First-principles data

crystal; space group; system; functional; remark; result
Au3Ag2In; P-6m2; neutral In vacancy, 24-atom cell, from the pure elements; PBEsol; doubtful; E_f -0.04 eV
Ir₅Ti; Cmmm; neutral iridium vacancy (site 3 of 3), 36-atom cell; HSE12s; -; density of states N(E) averaged over approximately E_F ± 0.4 eV 0.608 states/eV per atom
GaIn₄Te₅; Immm; (010) face, 9.2 Å film; r2SCAN; -; work function Φ 4.58 eV
Ag₂I₆Te; -; substitutional bismuth impurity at the tellurium site in a sheet, 1 in 4; r2SCAN; -; "calculated widest band gap in the vicinity of the Fermi level 1.665 eV; calculated HOMO-LUMO gap 0.000 eV"
AlAu₂CaGa; P4/nmm; (100) face, 8.6 Å film; HSE06; doubtful; work function Φ 4.01 eV
Ge₂MgSrZn; I4̄m2; (100) face, 6.6 Å film; HSE06; doubtful: it includes the strain energy of another functional's geometry; surface energy γ 0.93 J/m^2
RhCoNiAl3; P4mm; -; PBEsol; -; "a 2.909 Å; cell length c 8.569 Å; crystallographic density D_x 6.904 g cm⁻³; average nearest-neighbor distance ⟨d_NN⟩ 2.486 Å; shortest nearest-neighbor distance 2.466 Å"
OZr₄; Pm3̄m; neutral oxygen vacancy, 40-atom cell, O-rich; HSE06; doubtful: it includes the strain energy of another functional's geometry; E_f 6.29 eV
Au2CuZn4; R-3m; (0001) surface, 20.4 Å film; HSEsol; doubtful: it includes the strain energy of another functional's geometry; surface energy γ 0.93 J/m^2
AlMo; P4/nmm; -; PBEsol; -; cell volume per atom 15.1 Å³ per atom
Au₂InPd; P4/mmm; neutral indium vacancy, 32-atom cell; LDA; -; density of states N(E) averaged over approximately E_F ± 0.4 eV 0.365 states/eV per atom
C₂Nb₄PZn; P6̄m2; -; r2SCAN; -; "a 3.238 Å; cell length c 12.44 Å"
NbSn₂; I4/mcm; -; HSE06; -; B_0 109 GPa
Ba₂HgPSb; P2₁/m; (100) face, 7.6 Å film; r²SCAN+SOC; -; electron affinity χ 2.36 eV
MnNiS₄; C2/m; two-dimensional structure, 1 layer; r²SCAN+rVV10; -; ΔH_f -0.56 eV atom⁻¹
K₂PdS₂; Pbam; (100) face, 6.8 Å film; PBEsol; -; ionization potential 2.65 eV